{"formula": "the reaction Rh(acac)(cod)* → Rh(cod)* + acac* on Rh(111) precovered with 7.6 O per nm²", "case": "1.57 nm² cell, acac: acetylacetonate, cod: 1,5-cyclooctadiene", "xc": "rev-vdW-DF2", "remark": "this method missed its lab check on clean surfaces' barriers; the layer rearranges into a higher form than its reference, and a lower one may exist; the layer has a lower arrangement that the search missed; the search may have missed a lower arrangement of the layer", "transition-state energy relative to the adsorbed reactant [eV]": 0.98}
{"formula": "W(110) with one threefold-site O atom per two top-layer W atoms (2×1 periodicity)", "case": "surface O atom (bonded to 3 W, and to Ti of the adsorbate; 0.3 Å above the adsorbate-free surface's top heavy atom; one of 2 alike) beside the adsorbed product of the step TiCl4 → TiCl3* + Cl*, coverage 0.88 per nm²", "xc": "RPBE ΔSCF on r2SCAN+rVV10 geometries", "remark": "its lab check passed, but had no case like this; the product may have lower forms", "binding energy of the O 1s photoemission line (zero at the Fermi level, calibrated using one measured line) [eV]": 531.16}
{"formula": "anatase TiO2", "case": "Fe_Ti, net spin 3 μB at charge +1 and 4 μB at charge 0", "xc": "HISS", "remark": "the same atoms are lower as another defect; from an extrapolated curve; such barriers missed their lab check, and real ones can be far lower", "classical barrier for electron capture at charge state +1 (configuration-coordinate diagram) [eV]": 0.93}
{"formula": "amorphous In-Zn-O with In:Zn = 2:1", "case": "O atom (bonded to 4 In and 1 Zn; 2.26 Å from the defect) at an O vacancy (charge +2; the missing O was bonded to 3 In; nearest metals In at 1.9 Å, In at 2.2 Å, In at 2.5 Å, In at 3.0 Å and In at 3.2 Å)", "xc": "r²SCAN", "remark": "such values missed their lab check; a learned potential made the glass", "nuclear quadrupole coupling constant C_Q of ¹⁷O [MHz]": 1.79, "quadrupole asymmetry parameter η": 0.75}
{"formula": "the reaction SiFI2* → SiI2* + F* on Ni/Si-terminated NiSi(010) (axes b < a < c)", "xc": "rev-vdW-DF2", "remark": "this method missed its lab check; further bonds break past the saddle", "transition-state energy relative to the adsorbed reactant [eV]": 0.50}
{"formula": "thermal ALD of Ti5Si3 on Si/Ti-terminated Ti5Si3(0001) from TiCpCl3, then SiH3N(CH3)2", "case": "doses: 10 Pa for 2 s then 100 Pa for 10 s, with 5 s purges", "xc": "a mean-field microkinetic model on r2SCAN+rVV10//rev-vdW-DF2 (worse than guessing on published processes)", "remark": "this model missed its lab check; the model has no sink for the precursor's carbon, so any that stays limits growth; no growth of Ti5Si3, with solid SiC favoured; that may be false, as this functional puts deposition too far uphill", "net growth per cycle (GPC) of Si at 300 °C [atoms/nm²]": 0.00, "net growth per cycle (GPC) of Ti at 300 °C [atoms/nm²]": 0.00, "net growth per cycle (GPC) of Si at 400 °C [atoms/nm²]": 0.00, "net growth per cycle (GPC) of Ti at 400 °C [atoms/nm²]": 0.00}
{"formula": "polar orthorhombic (Pca21) ZrO2 with uncompensated vacancies on 1.56% of the O sites", "case": "(111) film at +2% biaxial strain, Zr32O63 cell, uniform polarization reversal with the polar and spacer layers swapping roles", "xc": "r²SCAN", "remark": "not checked against measurements", "polarization switching barrier [meV per formula unit]": 28.1, "energy difference between the reversed and initial states at fixed dopant positions [meV per formula unit]": 8.5, "switched charge density along c divided by two (Ps) [μC cm⁻²]": 45.5}
{"formula": "Ge adatom on Co(0001)", "xc": "RPBE", "absolute value of the Hirshfeld-projected spin moment on the adatom, most stable site [Bohr magnetons]": 0.24}
{"formula": "low-cristobalite SiO2(101) (single-silanol coverage: 4.9 nm⁻²)", "case": "band of the Hf-N stretch of NH2 bonded to Hf and N (one mode per cell) at the reacting site after the step O-HfCl3* + N2H4 → O-HfCl2(NHNH2)* + HCl (earlier: HfCl4 binds at O-H and loses Cl as HCl), 1.6 nm² cell", "xc": "r2SCAN+rVV10", "remark": "not checked against measurements; the product may have lower forms; less sure, as it couples to atoms that were held", "IIR per cell (E ⊥ surface) [km/mol]": 14}
{"formula": "gaseous BI", "case": "name: boron monoiodide", "xc": "binary-encounter-Bethe (BEB) theory on G0W0 levels//ωB97X-D3(BJ)", "remark": "not checked against measurements", "electron energy at the ionization cross section maximum [eV]": 55}
{"formula": "Si3N4/GaN (polar faces)", "case": "N atom (bonded to 1 Si at 1.94 Å and 3 Ga at 1.98 to 2.12 Å; 1.9 Å from the defect's centre; 0.6 Å into the GaN from the interface at the N face (000-1) of GaN) at a Si dangling bond (backed by three N) (charge +1; 0.6 Å into the amorphous Si3N4 from the interface at the N face (000-1) of GaN) in a stack", "xc": "r2SCAN ΔSCF on HSE06 geometries", "remark": "atoms' shifts narrowly missed their lab check; one small model of the interface", "N 1s BE shift vs. the same atom without the defect [eV]": 1.76}
{"formula": "zinc-blende GaAs", "sg": "F-43m", "case": "B on Ga's site next to Cu on Ga's site, charge -2, Cs symmetry, atom: the defect's B, with 4 As as neighbours", "xc": "r²SCAN", "highest local vibrational mode (LVM) frequency with only this atom allowed to move [cm⁻¹]": 498, "middle principal Einstein frequency of the atom with the rest of the lattice held fixed [cm⁻¹]": 463, "single-atom vibrational frequency in the softest direction with all other atoms frozen [cm⁻¹]": 453}
{"formula": "Al3InP4", "sg": "P-43m, no. 215", "case": "Hf_In, an ordered alloy", "xc": "r2SCAN with HSE06 band edges + a polaron self-interaction correction", "remark": "spin-orbit coupling matters here, and is left out; less sure for a partly filled d or f shell; the host's gap may be too narrow; this method missed its lab check", "(1+/0) CTL above the VBM [eV]": 1.89, "(1+/0) CTL below the CBM [eV]": 0.52}
{"formula": "AlGaTe3 quintuple layer of α-In2Se3 type (Te-Ga-Te-Al-Te from the top)", "case": "the polar form is the one with its fourfold metal below, in the reversed form with its fourfold metal above, on the polar form's lattice", "xc": "r²SCAN", "remark": "not checked against measurements; the polar form is unstable", "VBM energy with the top-side vacuum level set to zero [eV]": -4.598, "E_CBM − E_vac (top side) [eV]": -3.622}
{"formula": "amorphous In-Zn oxide (In:Zn = 5:1)", "case": "defect-free, quenched sample 6", "xc": "r2SCAN ΔSCF", "remark": "such values missed their lab check; a learned potential made the glass", "shift in the average binding-energy separation (O 1s minus In 3d) with respect to crystalline In2O3 [eV]": -0.20, "shift in the average binding-energy separation (O 1s minus Zn 2p) with respect to crystalline ZnO [eV]": -0.55}
{"formula": "wurtzite-type ZnO containing 4.17 at.% substitutional selenium on an anion basis", "case": "stress-free, Zn48O46Se2 cell, uniform polarization reversal through the layered hexagonal structure", "xc": "PBEsol", "remark": "the same calculation in r2SCAN+rVV10 missed its lab check; real films switch at far lower fields", "intrinsic coercive field from the maximum slope of the switching path, forward [MV/cm]": 22.6, "intrinsic switching field from the maximum slope of the energy path, backward [MV/cm]": 22.6}